DFT results

SiO2(101) (α-cristobalite, single SiOH: 4.9 nm⁻²), C atom (in C8H19HfN2O2; bonded to 3 H and C; C-C 1.53 Å; one of 2 alike) of the adsorbed product of the step O-Hf(NEtMe)3* + AcOH → O-Hf(NEtMe)2(OAc)* + HNEtMe (earlier: Hf(NEtMe)4 binds at O-H and loses NEtMe as HNEtMe), θ = 0.61 nm⁻²
functional: r²SCAN ΔSCF on r²SCAN+rVV10 geometries
remark: its lab check passed, but had no case like this; the product may have lower forms
binding energy Eb of the carbon 1s level with respect to the vacuum level of the surface without adsorbates (calibrated to one measured line): 289.69 eV

reaction Si2H6* → 2 SiH3* on Ru(10-15) precovered with 2.4 Me-amd per nm², 1.69 nm² cell, Me-amd: N,N'-dimethylacetamidinate
functional: optB88-vdW//rev-vdW-DF2
remark: not checked against measurements; an adsorbate has partly split; an adsorbed state may be short-lived; it may split as it lands
ΔE_rxn (species adsorbed separately): -0.72 eV

wurtzite GaN (P63mc), Al on Ga's site next to Mn on Ga's site, charge -1, spin 5/2, about C1 symmetry, nucleus: Ga with 4 N at 1.90 to 1.96 Å, 3.2 Å from the atom with the most spin
functional: DD-PBE0 on HSE06 geometries
⁶⁹Ga quadrupole coupling constant: -12.7 MHz
Voronoi spin population of the atom: 0.010 electrons

a-InGaZnO4 (cooling rate 270 K/ps), hydroxyl's H at interstitial H (charge +1)
functional: r²SCAN
remark: such values missed their lab check, which had only other elements; a learned potential made the glass; some sites include a lasting rearrangement of the glass
mean magnitude of the ²H quadrupolar coupling constant C_Q over the 6 sites whose O is bonded to 1 In and 2 Zn: 0.248 MHz

zircon (ZrSiO4), pair made of a Zr monovacancy and a P substitutional on Si (V_Zr–P_Si), charge -1, C1 symmetry, local vibrational mode: the 3rd highest of 3 found about its light atoms, in a phonon gap
functional: r²SCAN
mode kinetic energy fraction on O at 1.48 Å from the defect's O: 0.38
fractional contribution to the mode kinetic energy from a Si atom in the neighbourhood of the defect: 0.27
KE(defect O)/KE(mode): 0.19
kinetic energy fraction of the mode localized on a Si neighbor at 1.71 Å from the defect O: 0.02

amorphous InGaO_x (In/Ga = 1/2), Ga atom (bonded to 4 O; 3.34 Å from the defect) at an O vacancy with two H 3.5 and 4.1 Å away (charge 0; as two H on metals; the missing O was bonded to 1 In and 2 Ga; the metals nearest to the vacant site are Ga at 2.0 Å, In at 2.0 Å, Ga at 2.3 Å, In at 3.0 Å and In at 3.5 Å)
functional: r²SCAN
remark: such values missed their lab check; a learned potential made the glass
⁷¹Ga QCC (C_Q): -13.1 MHz
EFG tensor asymmetry: 0.88

VSi2 (P6222), C40 structure, (0001)[-12-10] shear, all other stress components relaxed
functional: r²SCAN
d(Si–Si) (most elongated Si–Si bond, shear strain γ = 0%): 2.464 Å
d(Si–Si) (most elongated Si–Si bond, shear strain γ = 1.4%): 2.471 Å
d(Si–Si) (most elongated Si–Si bond, shear strain γ = 3.5%): 2.484 Å
d(Si–Si) (most elongated Si–Si bond, shear strain γ = 7%): 2.508 Å
d(Si–Si) (most elongated Si–Si bond, shear strain γ = 10.5%): 2.538 Å
d(Si–Si) (most elongated Si–Si bond, shear strain γ = 14%): 2.573 Å

baddeleyite (ZrO2), Hg substitutional on Zr (Hg_Zr), charge -1, spin 1/2, about C1 symmetry, nucleus: Hg with 6 O at 2.12 to 2.43 Å, part of the defect, 2.2 Å from the atom with the most spin
functional: HSE
remark: this charge is never the stable one
Voronoi spin population of the atom: 0.191 electrons
PAW-sphere s spin population of the atom: -0.027 electrons
p-projected spin magnetization within the atom's PAW sphere: -0.014 electrons
atomic d spin population ρd (PAW sphere): 0.215 electrons

2H-AlN, As substitutional on Al (As_Al), spin-polarized, total moment 0 μB at charge state 0 and 1 μB at charge state -1
functional: r²SCAN
remark: one charge is never the lowest (negative U); such values missed their lab check
emission FWHM at 0 K for hole capture in charge state -1: 0.53 eV

SiHI2 adsorbed on I-precovered (5.9 nm⁻²) Si-terminated Mo3Si(110), supercell area of 1.35 nm²
functional: rev-vdW-DF2
remark: this method missed its lab check on clean surfaces; the layer rearranges into a higher form than its reference, and a lower one may exist; an adsorbed state may be short-lived
change in adsorption energy relative to the clean surface (positive = weaker binding): 2.22 eV

adsorbed cyclo[C(CH3)(SiH2)CHCHCHCH] → adsorbed methylcyclopentadienyl + adsorbed SiH2 on ZrSi2(021), Si-terminated, axes c < a < b
functional: optB88-vdW//rev-vdW-DF2
remark: the same calculation in rev-vdW-DF2 missed its lab check
forward activation barrier from the adsorbed reactant: 0.76 eV

cubic BN (F-43m) with S on 1.56% of the N sites (1.3×10²¹ cm⁻³), periodic array of neutral dopants, at the undoped r2SCAN lattice, no spin-orbit coupling
functional: HSE06 on r²SCAN geometries
remark: this method missed its lab check
optical effective mass m*_opt from rigidly filling the undoped host's conduction band with as many electrons: 0.407 m0
unscreened ħω_p (undoped host, rigid bands, same electron concentration): 2.12 eV

amorphous Si3N4 with F and NH surface densities of 4.3 and 4.3 nm⁻², respectively, etch step (*N)2(*NH)SiF + COF2(g) → (*N)2SiF2 + *NH(COF) (COF2 breaking the Si-N back bond (to *NH)), attack on the 1.69 Å bond of the Si with pre-reaction bonds to F (1.59 Å) and N (1.69, 1.80, 1.84 Å), in a cell of 1.16 nm²
functional: rev-vdW-DF2//r²SCAN+rVV10
remark: not checked against measurements; one patch of a glass that a learned potential made; one site of one small amorphous model; the surface is metastable, as it has a lower form
reactant adsorption energy (negative if bound): -0.35 eV

reaction Ir(C2H4)2(acac)* → Ir(CH3C(O)CC(CH3)O)(C2H4)2* + H* on Ir(211) precovered with 1.6 acac per nm², 1.82 nm² cell, acac: acetylacetonate
functional: harmonic transition-state theory on rev-vdW-DF2
remark: this method missed its lab check on clean surfaces' barriers; the layer has a lower arrangement that the search missed; the layer rearranges into a higher form than its reference, and a lower one may exist; the search may have missed a lower arrangement of the layer; may be too fast, as any rise to the separated fragments isn't counted
log10(kf/s⁻¹) at 200 °C: 3.9
log10(kf/s⁻¹) at 300 °C: 5.3
log10(kf/s⁻¹) at 400 °C: 6.3
decadic logarithm of the reactive sticking coefficient at 300 °C in the absence of blocking by the layer: 0.0

single In-for-Al substitution in the surface plane of RuAl(110) with mixed Al/Ru termination
functional: rev-vdW-DF2
height h of In above the top atoms of the bare surface: 0.49 Å
In off-centering distance: 0.49 Å
shortest In–Ru distance: 2.71 Å
shortest In–Al distance: 3.08 Å
q_Bader(In): 0.33 e
largest shift in a host atom's position: 0.10 Å

the reaction Al(dmap)Cl2* → AlCl2* + dmap* on Al/Cu-terminated η2-CuAl(001) (axes b < c < a), dmap: 1-dimethylamino-2-propoxide
functional: rev-vdW-DF2
remark: this method missed its lab check; the surface itself rearranges; DFT didn't follow the whole path
forward activation barrier from the adsorbed reactant: 0.98 eV
ETS relative to the gas-phase reactant: -1.03 eV